Simulation summary

According to DFT-PBE, ordered CdMnSe0.5Te1.5 (P3m1, no. 156) has a net magnetic moment of 1.2 μB per atom.
At the DFT (r2SCAN) level, Rb4K2Co2O5 (C2/m) shows a net magnetic moment of 0.0 μB per atom.
At the DFT-PBE level, MnFePtCo (P4mm) shows a net magnetic moment of 2.2 μB per atom.
At the DFT-PBE level, NaNdZr2O6 (Fm-3m, no. 225) (10 GPa) shows a net magnetic moment of 0.3 μB per atom.
At the BLYP level, LiNbO3-type manganese titanate (8 GPa) shows a net magnetic moment of 0.0 μB per atom.
At the WC level, Fe2CoPd (Pmmm, no. 47) shows a net magnetic moment of 1.8 μB per atom.
According to hybrid DFT (HSE06), CrVO4-type PVO4 (Cmcm, no. 63) (AFM, alternating (001) planes) has a net magnetic moment of 0.0 μB per atom.
At the DFT-PBEsol level, VWO5 (Pmn21) shows a net magnetic moment of 0.1 μB per atom.